Simulation summary

CdC4N2H10Cl4F6 [C2/c] | HSE06 | theoretical least direct gap 5.17 eV
AgAlS2 [P3m1] | r2SCAN | net magnetic moment 0.00 μB/atom
strontium indium germanide (Sr2InGe3) [Pnma] | r2SCAN | density 5.18 g/cm³ | energy above competing phases 5 meV/atom | cohesive energy 3.52 eV/atom | states at Fermi level 0.20 per eV per atom
zinc-blende InAs [F-43m], (110) surface | RPBE (remark: on (110), C next to In, O to As and In) | barrier to splitting gaseous CO2 in RPBE 2.435 eV
molybdenum fluoride (MoF3) [R-3c] | r2SCAN | net magnetic moment 0.00 μB/atom
Co5Pt2 intermetallic [C2/m], (112) face | r2SCAN | work function 5.07 eV
θ-CuAl2 [I4/mcm], interstitial H | revTPSS (remark: in a cell of 12 atoms) | binding energy of one added H atom -0.33 eV | volume that one added H atom takes up 5.2 Å³
BaPt2Al intermetallic [Pnma] | r2SCAN | volume 21.8 Å³/atom
K3AuSn4 intermetallic [Pmmn] | r2SCAN | shear modulus 8 GPa | Young's modulus 22 GPa
Tl9SbTe6 [I4], (310) surface | r2SCAN+rVV10 (remark: perhaps lowered by a distortion) | surface energy 0.35 J/m2
barium hafnium zirconium oxide (Ba16Hf7ZrO32) [P4/mmm] | PBE0 | net magnetic moment 0.00 μB/atom
Mg2AlSbN4 [Pmn21] | r2SCAN | depth of the self-trapped hole's level 0.62 eV | hole self-trapping energy 0.24 eV